We ran DD-RSH-CAM on Ga<sub>3</sub>Al<sub>3</sub>P<sub>5</sub>As (P3m1) and found that its theoretical minimum direct band gap is 2.391 eV.